compound  symmetry  system  functional  remark  result
Rb2PdPtO4  Amm2  (010) surface, 4.9 Å film  PBEsol+DMFT  -  calculated bandgap 0.00 eV
V₂CrMn  Fm3̄m, No. 225  (1 1 0) slab, 6.1-Å-thick slab  DFT (PBEsol)  -  electron work function 4.92 eV
Cs₂CuBrCl₆  I4/mmm, No. 139  -  DFT (PBEsol)  doubtful  static k value 17.1
RhCo3Ni2  P3m1  (11-20) surface, 7.6 Å film  HSE06 hybrid DFT  -  calculated bandgap 0.00 eV
BaSbAsO6  P312  -  MACE-MPA-0 (machine-learned potential)  -  elastic tensor component C44 36.21 GPa; Poisson's ratio (Hill) 0.282; vL (polycrystal) 5.457 km/s; transverse acoustic velocity vT in polycrystalline form 3.007 km/s; ΘD (elastic) 402.5 K
Fe₄Ni₅  -  (100)-oriented slab, ~11 Å slab cut parallel to {110} of the cubic parent structure, with Mn occupying the outermost Fe sites  HSE06 hybrid DFT  -  density of states within about 0.2 eV of the Fermi energy 0.228 states/eV per atom; near-EF spin polarization 7.73 %; largest atomic spin magnetic moment 4.174 μ_B
BaAg₂Al  R3̄m, No. 166  (112̄0) slab, 11.4-Å-thick slab  r2SCAN+D3(BJ)  -  electron work function 3.20 eV
HgZn₃S₃Te  P3m1, No. 156  point defect P_Te, substituted fraction x = 1/4  r2SCAN+D4  doubtful: the moment doesn't fit the electron count, so bands are partly filled on this k-mesh  M_tot per cell 0.556 μ_B; largest atomic spin magnetic moment 0.092 μ_B
Eu₂CoS₂Te₂O₁₄  P1̄, No. 2  point defect Cl_O (site 7 of 7), substituted fraction x = 1/28  DFT (PBEsol)  -  ΔE_sub 3.50 eV
HfTi7N4  Imm2  (010) surface, 6.9 Å film  r2SCAN+SOC  doubtful: it includes the strain energy of another functional's geometry  E_surf 2.47 J/m2
Zr₃N₂  R3m, No. 160  (112̄0) slab, 4.8-Å-thick slab  r2SCAN+SOC  doubtful: it includes the strain energy of another functional's geometry  E_surf 2.22 J/m2
Ti₃NbMn₄  Pmmm, No. 47  point defect Ta_Ti (14-fold site), substituted fraction x = 1/12  HSE06 hybrid DFT  -  ΔE_sub -0.69 eV
Ca4MgGa3  P4/mmm  neutral Ga vacancy (site 2 of 3), 32-atom cell  DFT-LDA  -  density of states within about 0.4 eV of the Fermi energy 0.532 states/eV per atom
Cu2Ni5  C2/m  -  r2SCAN meta-GGA  doubtful: two programs disagree under PBEsol  density of states within about 0.4 eV of the Fermi energy 1.022 states/eV per atom
K₂MnSe₂  Ibam, No. 72  -  r2SCAN+rVV10  not the ground state  largest atomic spin magnetic moment 4.415 μ_B
Hf2MoTi2S5Se5  Cm  -  r2SCAN meta-GGA  doubtful: it includes the strain energy of another functional's geometry  ΔE_mix vs. Cm Hf₃Ti₂S₅Se₅ and Cm Mo₃Ti₂S₅Se₅ 27.32 meV/atom